We ran r2SCAN on Y₄Pt₃Zn (Pmm2) and found that its bulk modulus is 96 GPa.

We ran r2SCAN on InS (indium monosulfide) (R3m) and found that its electrons per atom (filled shells, In 5s) is 1.3, its band centre from the valence band top (filled shells, In 5s) is -4.20 eV, its electrons per atom (filled shells, In 5p) is 1.3, its electrons per atom (filled shells, S 3p) is 4.6 and its band centre from the valence band top (filled shells, S 3p) is -2.94 eV.

When Ga₂Al₂Sn (I4/mmm) is calculated with r2SCAN, the electrons per atom (filled shells, Ga 4s) is 1.1, the band centre from the Fermi level (filled shells, Ga 4s) is -6.79 eV, the electrons per atom (filled shells, Ga 4p) is 2.3, the band centre from the Fermi level (filled shells, Ga 4p) is -3.83 eV, the electrons per atom (filled shells, Al 3p) is 1.9 and the band centre from the Fermi level (filled shells, Al 3p) is -4.46 eV.

When Sn4SbAsTe2 (P2/m) is calculated with r2SCAN+rVV10, the states at the Fermi level per eV per atom of its element (Sn 5s) is 0.23, the states at the Fermi level per eV per atom of its element (Sn 5p) is 0.25, the states at the Fermi level per eV per atom of its element (Sb 5s) is 0.024, the states at the Fermi level per eV per atom of its element (Sb 5p) is 0.69, the states at the Fermi level per eV per atom of its element (As 4s) is 0.029 and the states at the Fermi level per eV per atom of its element (As 4p) is 0.53.

We ran r2SCAN on CaPd (Cmcm) and found that its quadrupole coupling size (Pd) is 79.3 MHz and its highest NQR line (Pd) is 22.2 MHz.

We ran r2SCAN+rVV10 on LiTlHgF4 (P21/m) and found that its electron mass (at 13° from c) is 0.55 m_e, its electron mass (along b) is 0.92 m_e and its electron mass (at 13° from the normal to the bc plane) is 0.97 m_e.

When Ti₃Sn₅S₁₂ (Pm) is calculated with r2SCAN+rVV10, the elastic constant (C46) is -1.9 GPa.

When Cs₂AgHCl₆ (P4₂/mnm) is calculated with r2SCAN+rVV10 shifted to the HSE06 gap, the refractive index at long wavelengths is 2.07, the electronic permittivity is 4.29, the refractive index at 589 nm is 2.70, the birefringence at long wavelengths is 0.108, the birefringence at 589 nm is 0.017 and the onset of direct absorption at 1 per μm is 2.17 eV.

We ran r2SCAN+rVV10 on OsSe₂Br₁₂ (C2/m) and found that its energy above hull is 2 meV/atom, its cohesive energy is 2.29 eV/atom, its density is 4.75 g/cm³ and its formation energy with spin-orbit coupling is -0.180 eV/atom.

When MgCo₂P (Pnma) is calculated with r2SCAN, the states at the Fermi level per eV per atom of its element (Co 3d) is 0.51 and the states at the Fermi level per eV per atom of its element (P 3p) is 0.11.

When MnNi₂Pd₆ (C2/m) is calculated with r2SCAN, the site moments (Mn) is 4.02 μB and the site moments (Ni) is 1.11 μB.

We ran r2SCAN+rVV10 on C₅H₁₀ClN₃ (P2₁/c) and found that its electrons per atom (filled shells, Cl 3p) is 5.7 and its band centre from the valence band top (filled shells, Cl 3p) is -1.23 eV.

When YTa₂Pd₉ (P4/mmm) is calculated with r2SCAN, the field gradient Vzz (Y) is -0.41 ×10²¹ V/m², the field gradient's asymmetry (Y) is 0.00, the field gradient Vzz (Ta) is 2.15 ×10²¹ V/m², the field gradient's asymmetry (Ta) is 0.00, the quadrupole coupling size (Ta) is 164 MHz and the highest NQR line (Ta) is 35.2 MHz.

When Ti₃Te (I4̄) is calculated with r2SCAN, the mean Bader basin volume (Ti) is 14.8 Å³ and the mean Bader basin volume (Te) is 29.2 Å³.

We ran r2SCAN on LaNi2GaSn (P4/nmm) and found that its states at Fermi level with spin-orbit coupling is 0.84 per eV per atom.

When LiPbYS₃ (C2/m) is calculated with r2SCAN + spin-orbit coupling, the valence spin splitting is 0.00 meV, the valence spin splitting coefficient α is 0.00 eV Å, the conduction spin splitting is 0.00 meV and the conduction spin splitting coefficient α is 0.00 eV Å.